1. MnNiCl6 (#162): HLE16 electron band mass 2.20 m₀
2. CHBr3 (#173), at 8 GPa: LDA electron band mass 0.67 m₀
3. ScLaSe3 (#11): MGGAC electron band mass 0.84 m₀
4. Sc3Ga2Al3P8 (#35): PBEsol electron band mass 0.35 m₀
5. C4H5N3Se (P-1), on the lattice of C4H5N3S: rVV10 electron band mass 1.94 m₀
6. CClN (#59), at 1.5 GPa: PBEsol+D3(BJ) electron band mass 0.79 m₀
7. KNaBeGeBr6 (#146): PBEsol (remark: doubtful) electron band mass 0.87 m₀
8. Lu2Cu2SrPbS6 (#38), +1.5% uniaxial strain along [100]: PBEsol electron band mass 0.62 m₀
9. Cu2ZnGeS2Te2 (#5): r2SCAN electron band mass 0.09 m₀
10. Al5CuSe6S2 (#160): r2SCAN electron band mass 0.23 m₀
11. CuAgB2S4 (#82): HSE06 electron band mass 0.44 m₀
12. SiP2O7 (P63/m), -1% biaxial strain in the (0001) plane: PBEsol electron band mass 0.54 m₀